Calculations on the reaction Si-Si + H2 → Si-H + H-Si of one molecule with one Si-Si bond in amorphous Si40O70 (SiOₓ, x = 1.75) (at one 2.33 Å bond picked for a low transition state and as typical, with the attacked Si bonded to 3 O and 1 Si, and the leaving Si to 2 O and 2 Si at angles of 103°, 113° and 114° to the bond, at the transition state) with r2SCAN+rVV10 (remark: the glass is a bond-switching model; other bonds change too) yield an imag. freq. (rest of host fixed) of 708 cm⁻¹, a d(Si_attacked–Si_leaving) of 2.65 Å, a distance from the molecule-derived attacking H to the attacked Si site of 1.67 Å, an internuclear distance r between the attacking and transferred H atoms of the molecule of 1.33 Å and a distance d(Si–H) between the leaving and transferred atoms of 1.63 Å.

Calculations on the reaction Si-CH3 + CH3OH → Si-OCH3 + CH4 of one molecule with one Si-CH3 bond in organosilicate glass (SiCOH) with one methyl group to three Si (modelled as Si30C10O55H30) (at one 1.84 Å bond picked as typical, with the attacked Si bonded to 3 O and 1 C, and the leaving C to 3 H and 1 Si at angles of 109°, 111° and 112° to the bond, at the transition state) with r2SCAN+rVV10 (remark: the glass is a bond-switching model) yield an imag. freq. (rest of host fixed) of 982 cm⁻¹, a leaving-group distance d(Si–C_lg) at the attacked Si of 2.19 Å, a r(Si_attacked–O_molecule) of 1.80 Å, a distance between the O of the molecule and the transferred H of 1.11 Å and a distance d(C–H) between the leaving and transferred atoms of 1.48 Å.

Calculations on the reaction Na-O + NH3 → Na-NH2 + H-O of one molecule with one Na-O bond in glassy Na2Si2O5 (at one 2.2 Å bond picked for a low transition state and for a low product, with the attacked Na bonded to 3 O, and the leaving O to 1 Si and 2 Na at angles of 87° and 145° to the bond, at the transition state) with r2SCAN+rVV10 (remark: a learned potential made the glass; other bonds change too) yield an imag. freq. (rest of host fixed) of 210 cm⁻¹, a leaving-group distance d(Na–O_lg) at the attacked Na of 4.46 Å, a r(Na_attacked–N_molecule) of 2.38 Å, a distance between the N of the molecule and the transferred H of 3.56 Å and a distance d(O–H) between the leaving and transferred atoms of 0.97 Å.

Calculations on the reaction Si-O + H2 → Si-H + H-O of one molecule with one Si-O bond in reduced-density amorphous SiO2 (one 1.62 Å bond taken as typical, in a 129° Si–O–Si linkage with 4 O on the attacked Si and 2 Si on the leaving-group O, on reaching the transition state) with r2SCAN+rVV10 (remark: the glass is a bond-switching model) yield an imag. freq. (rest of host fixed) of 1056 cm⁻¹, a leaving-group distance d(Si–O_lg) at the attacked Si of 1.80 Å, a distance from the molecule-derived attacking H to the attacked Si site of 1.63 Å, an internuclear distance r between the attacking and transferred H atoms of the molecule of 1.18 Å and a distance d(O–H) between the leaving and transferred atoms of 1.10 Å.